{"compound": "LiCuGa2Se4", "space_group": "I-4", "method": "PET-MAD-S 1.6 (machine-learned potential)", "softest optical mode frequency at q = 0 (negative if unstable) [cm⁻¹]": 64.13}
{"compound": "Al2BN2P", "space_group": "Imm2", "method": "LAK", "remark": "doubtful: it includes the strain energy of another functional's geometry", "formation energy [eV atom⁻¹]": -0.9}
{"compound": "Ni4Au", "space_group": "R-3m", "system": "at 4 GPa", "method": "HSEsol", "remark": "doubtful: the cell isn't fully relaxed", "density of electronic states g(E) within roughly 0.2 eV on either side of the Fermi level [states/eV per atom]": 0.440, "spin polarisation near the Fermi level [%]": -54.52, "largest on-site spin moment [μB]": 1.009}
{"compound": "Hf3S4Se2", "space_group": "P31m", "method": "MACE-MPA-0+D3(BJ) (machine-learned potential)", "incompressibility [GPa]": 39}
{"compound": "KAgH2", "space_group": "C2/m", "method": "AM05", "formation energy [eV atom⁻¹]": 0.0}
{"compound": "InAlS3", "space_group": "R3m", "system": "ε_biax = +0.75% in the (0001) plane", "method": "PBEsol on HSE06 bands + spin-orbit coupling", "isotropic average of the electron mobility at room temperature [cm²/Vs]": 183.9, "average electron mobility in the strained plane at room temperature [cm²/Vs]": 201.2, "mobility of electrons along the normal to the strained plane at room temperature [cm²/Vs]": 149.5}
{"compound": "Y2InSbO7", "space_group": "Ama2", "measured": "Y2InSbO7 (pyrochlore, Fd-3m): optical gap = 2.62 eV", "method": "DFT-PBEsol", "theoretical minimum direct energy gap [eV]": 2.752}
{"compound": "LaGaTeSe", "space_group": "Pmc2_1", "method": "DFT (LDA)", "volume per atom [Å³ per atom]": 25}
{"compound": "AsSCl", "space_group": "P3m1", "system": "lattice parameters set to SbSCl values", "method": "HSEsol", "theoretical minimum direct energy gap [eV]": 1.972}
{"compound": "LuZrCu2Ga2", "space_group": "P-6m2", "method": "BEEF-vdW", "density of electronic states g(E) within roughly 0.2 eV on either side of the Fermi level [states/eV per atom]": 0.664}
{"compound": "CsKAg2Te2", "space_group": "P-3m1", "method": "DFT-r2SCAN", "elastic Debye temperature θD [K]": 174.0}
{"compound": "Rb2LuGaBrCl5", "space_group": "P1", "method": "DFT (LDA)", "me* [m₀]": 0.68}
{"compound": "Y3CuO6", "space_group": "P-1", "method": "DFT-PBEsol", "formation energy [eV atom⁻¹]": -2.9}
{"compound": "Mg2AgInSe4", "space_group": "I-42m", "system": "ε_biax = -1.5% in the (100) plane", "method": "DFT-PBEsol", "volume per atom [Å³ per atom]": 26}
{"compound": "BeCd2ZnSe4", "space_group": "R3m", "method": "DFT-r2SCAN", "formation energy [eV atom⁻¹]": -0.7}
{"compound": "Au2SnCuIn2", "space_group": "P-4m2", "method": "DFT-HSE06", "formation energy [eV atom⁻¹]": -0.1}
{"compound": "Sr2OS", "space_group": "R-3m", "method": "DFT (LDA)", "softest optical mode frequency at q = 0 (negative if unstable) [cm⁻¹]": 109.4}
{"compound": "Cs6AgAu3I2", "space_group": "I4mm", "method": "MACE-MPA-0+D3(BJ) (machine-learned potential)", "volume per atom [Å³ per atom]": 41}
{"compound": "calcium trisulfide", "space_group": "Aea2", "method": "r2SCAN+D3(BJ)-ATM", "theoretical minimum direct energy gap [eV]": 1.125}
{"compound": "pyrochlore calcium pyrotantalate", "system": "uniaxial strain ε = -3% along [111]", "method": "r2SCAN+SOC", "elastic strain energy [meV per atom]": 10.62, "tension-positive uniaxial stress [GPa]": -8.771}
{"compound": "BaNi2Cd", "space_group": "R-3m", "system": "lattice parameters set to BaRh2Cd values", "method": "WC", "density of electronic states g(E) within roughly 0.2 eV on either side of the Fermi level [states/eV per atom]": 0.756, "mean Fermi speed [10⁵ m/s]": 4.154}
{"compound": "In2GaAlSb2P2", "space_group": "P1", "method": "DFT-PBEsol", "me* [m₀]": 0.05}
{"compound": "trigonal selenium", "space_group": "P3_121", "system": "ε_biax = -0.8% in the (11-20) plane", "method": "r2SCAN+rVV10", "elastic strain energy [meV per atom]": 0.671, "direction-averaged in-plane stress σip (positive for tension) [GPa]": -0.467}
{"compound": "TiIrCoAl", "space_group": "F-43m", "method": "DFT-PBEsol", "density of electronic states g(E) within roughly 0.2 eV on either side of the Fermi level [states/eV per atom]": 0.384, "mean Fermi speed [10⁵ m/s]": 3.360, "spin polarisation near the Fermi level [%]": 72.66, "largest on-site spin moment [μB]": 0.933}